The 121Sb Mössbauer effect in SrSb5 (space group #12) was studied in r2SCAN+rVV10, where its average Mössbauer isomer shift (IS) referenced to InSb equals -2.22 mm/s. The 121Sb Mössbauer effect in Ti5Nb5Sb6 (space group #38) was studied in DFT-r2SCAN, where its average Mössbauer isomer shift (IS) referenced to InSb equals 2.17 mm/s. The 121Sb Mössbauer spectrum of La2YScSb4 (space group P2/m) was studied in r2SCAN+rVV10, where its average Mössbauer isomer shift (IS) referenced to InSb equals 1.16 mm/s. The 121Sb Mössbauer effect in Ba2Cu3AuSb4 (space group #115) was studied in DFT-r2SCAN, where its average Mössbauer isomer shift (IS) referenced to InSb equals -0.03 mm/s. Within DFT-r2SCAN, the 121Sb Mössbauer effect in La3Ni4Sb4 (space group #71) is found to have an average Mössbauer isomer shift (IS) referenced to InSb of 1.87 mm/s. Within DFT-r2SCAN, the 121Sb Mössbauer effect in CuAuSb2 (space group #38) is found to have an average Mössbauer isomer shift (IS) referenced to InSb of -2.16 mm/s. The 121Sb Mössbauer effect in La2Sb2O7 (space group #1) was studied in DFT-r2SCAN, where its average Mössbauer isomer shift (IS) referenced to InSb equals 1.81 mm/s. Within DFT-r2SCAN, the 121Sb Mössbauer effect in La2Pd9Sb3 (space group #63) is found to have an average Mössbauer isomer shift (IS) referenced to InSb of 2.21 mm/s. Within DFT-r2SCAN, the 121Sb Mössbauer effect in Sr2MgIr3Sb4 (space group #115) is found to have an average Mössbauer isomer shift (IS) referenced to InSb of 1.85 mm/s. Within DFT-r2SCAN, the 121Sb Mössbauer spectrum of Ba2RhPd3Sb4 (space group P-4m2) is found to have an average Mössbauer isomer shift (IS) referenced to InSb of 0.27 mm/s. Within DFT-r2SCAN, the 121Sb Mössbauer spectrum of CoNiSb6 (space group C2/m) is found to have an average Mössbauer isomer shift (IS) referenced to InSb of -1.13 mm/s. Within DFT-r2SCAN, the 121Sb Mössbauer effect in DyAgSb2 (space group #129) is found to have an average Mössbauer isomer shift (IS) referenced to InSb of -0.07 mm/s. The 121Sb Mössbauer effect in CmSb3O9 (space group #63) was studied in DFT-r2SCAN, where its average Mössbauer isomer shift (IS) referenced to InSb equals 8.38 mm/s. The 121Sb Mössbauer spectrum of Sr2NiRh3Sb4 (space group P-4m2) was studied in DFT-r2SCAN, where its average Mössbauer isomer shift (IS) referenced to InSb equals 1.51 mm/s. Within DFT-r2SCAN, the 121Sb Mössbauer effect in Nd2Mn3Sb4S12 (space group #2) is found to have an average Mössbauer isomer shift (IS) referenced to InSb of -6.46 mm/s. Within r2SCAN+rVV10, the 121Sb Mössbauer effect in LaMnSb3 (space group #57) is found to have an average Mössbauer isomer shift (IS) referenced to InSb of -0.51 mm/s.